Calculated properties

crystal & space group & system & theory & remark & result \\
\hline
tetragonal CsRb$_{2}$MnO$_{4}$ & I-4, No. 82 & - & PBEsol+SOC & - & max. atomic spin moment m$_{s}$ 1.575 μ_B; max. abs. orbital moment on a single atom 0.034 μ_B \\
triclinic C$_{4}$H$_{5}$NO$_{4}$S & P-1, No. 2 & (100) plane strained biaxially by +2% & r2SCAN+D3(BJ) & - & longest center-to-vertex distance in the H coordination polyhedron 1.092 Å; ε$_{zz}$ (z normal to the (100) plane) -2.206 % \\
rhombohedral InGa$_{6}$As$_{7}$ & R3, No. 146 & - & HSE06 hybrid DFT & - & calculated smallest direct gap 1.103 eV; hole conductivity effective mass (directional harmonic mean) 0.121 m₀ \\
orthorhombic SnSi$_{2}$O$_{6}$ & C222, No. 21 & (001) plane strained biaxially by +2.4% & DFT (PBEsol) & - & electron effective mass 0.62 m₀ \\
MnZnF4 & Pnc2 & - & DFT (PBEsol) & not the ground state & lowest zone-centre optic mode frequency (negative when imaginary) 98.18 cm^-1 \\
hexagonal NaCaLuH$_{6}$ & P-6, No. 174 & - & DFT (PBEsol) & - & hole conductivity effective mass (directional harmonic mean) 1.412 m₀; shear modulus (VRH average) 39.55 GPa; E$_{VRH}$ 95.05 GPa; elastic constant C$_{11}$ 97.10 GPa; elastic constant C$_{12}$ 27.38 GPa \\
TaNbWMo & P4222 & - & PET-OMat-S (machine-learned potential) & - & average volume per atom 17.0 Å³/atom \\
orthorhombic SrCuFe$_{2}$F$_{8}$ & Cmmm, No. 65 & - & DFT (PBEsol) & - & net magnetic moment μ 0.75 μB per atom \\